Compound, Symmetry, System, Functional, Remark, Result
Mo4SSe7, P3m1, -, vdW-DF-C09, -, calculated lowest direct band-gap energy E_dir 1.090 eV
W2MoS3Se3, -, "sheet, +2.4% uniaxial strain in its plane, at right angles to a shortest lattice vector", HSE06@PBE, doubtful, ionization energy 5.51 eV
K2NiGe2O6, C2221, -, PBE+U, -, formation energy -1.96 eV/atom
Al6N5As, P3m1, -, PBEsol, -, atomic volume 12.3 A^3/atom
SnBrI, -, atomically thin sheet, r2SCAN, -, min. optical phonon freq. at Γ (imag. as negative) 51.43 cm-1
yttrium tantalate (YTaO4), P-4m2, pressure: 4.5 GPa, PBE, doubtful, electron band mass 0.67 m_e
ZrPtNi2Si4, Pm, +4.5% shear deformation between [010] and [001], r2SCAN, -, mean density of states in a window of roughly ±0.2 eV centred on EF 0.368 states/eV per atom; energy difference ΔE with respect to the unstrained lattice 5.839 meV per atom; σ_shear 2.819 GPa
KScZr2O6, Amm2, -, PBE+U, -, directionally averaged hole effective mass (harmonic mean) 1.808 m_e
CdIn2SnO6, P-6m2, -, r2SCAN, doubtful: it includes the strain energy of another functional's geometry, formation energy -1.50 eV/atom
Zn2PbSb, Pm, -, MACE-MPA-0 (machine-learned potential), doubtful, atomic volume 23.0 A^3/atom
Fe3Co, Cmmm, "+3% uniaxial strain along [010], other dimensions held", SevenNet-l3i5 (machine-learned potential), -, "energy difference ΔE with respect to the unstrained lattice 6.224 meV per atom; σ (uniaxial, tension positive) 6.095 GPa"
Sb2STe2, -, "atomically thin sheet, under an in-plane biaxial strain of -1.2%", r2SCAN, -, electron affinity χ 4.16 eV